Computed values

When an isolated S solute atom in δ1-MoN is calculated with r2SCAN meta-GGA (remark: it replaces N; with a chemical potential of -1.09 eV for the replaced atom), the heat of solution ΔH<sub>sol</sub> from the pure element is 0.51 eV. We ran r2SCAN meta-GGA on an isolated Mn solute atom in L12 CrPt<sub>3</sub> in Pm-3m (remark: it replaces Cr; with a chemical potential of -1.19 eV for the replaced atom) and found that its heat of solution ΔH<sub>sol</sub> from the pure element is -1.89 eV. When an isolated Mn solute atom in CaLa<sub>2</sub>Mg<sub>3</sub> in P4/mmm is calculated with r2SCAN meta-GGA (remark: it replaces Mg; with a chemical potential of -0.23 eV for the replaced atom), the heat of solution ΔH<sub>sol</sub> from the pure element is 0.29 eV. When an isolated As solute atom in theta-CuAl<sub>2</sub> is calculated with r2SCAN meta-GGA (remark: it replaces Al; with a chemical potential of 0.0 eV for the replaced atom), the heat of solution ΔH<sub>sol</sub> from the pure element is 0.49 eV.